r²SCAN gives the (112) face of orthorhombic Dy₂Ru₂Sn (Immm) (remark: on (112), with the saddle 0.03 eV below the gas) an E_a(N₂(g) dissociative adsorption, r2SCAN) of 0.00 eV.

r²SCAN gives the (111) face of cubic HfMnNi₄ (F4̄3m) (remark: on the Mn side of (111), next to Hf, Mn and Ni) an E_a(N₂(g) dissociative adsorption, r2SCAN) of 0.52 eV, a r2SCAN N₂* dissociation barrier of 1.57 eV, an E_TS for N₂ dissociation in r2SCAN of 0.52 eV and a r2SCAN energy of N₂ fragments coadsorbed on neighboring sites of -2.07 eV.

r²SCAN gives the (100) face of cubic Y₃₂RhBi₁₅Sb₁₆ (Pm3̄m) (remark: on the Y8RhBi6Sb side of (100), next to Rh and Y) an E_a(N₂(g) dissociative adsorption, r2SCAN) of 0.02 eV, a r2SCAN N₂* dissociation barrier of 1.11 eV and a r2SCAN energy of N₂ fragments coadsorbed on neighboring sites of -1.32 eV.

r²SCAN gives the (131̄) face of monoclinic TiTaGeSi₃ (C2) (remark: on the TaGeSi side of (13−1), next to Si and Ta) an E_a(N₂(g) dissociative adsorption, r2SCAN) of 0.60 eV and a r2SCAN energy of N₂ fragments coadsorbed on neighboring sites of -1.52 eV.